hexagonal La2O3 [P-3m1], Co migration by the interstitial mechanism, path: the lowest for long-range travel within one plane, charge 0
functional: GGA-PBEsol
remark: a rival form or path lies close; the supercell may bias an open shell's anisotropy; not checked against measurements
lowest eigenvalue of the saddle-point elastic dipole tensor relative to the orientation-averaged ground state (positive for lattice expansion): -9.3 eV
middle eigenvalue of ΔP = P_saddle − ⟨P_ground state⟩, with ⟨ ⟩ the average over orientations (positive for lattice expansion): -6.8 eV
largest principal value of the saddle-point elastic dipole tensor relative to the orientationally averaged ground-state dipole tensor (positive for lattice expansion): 2.1 eV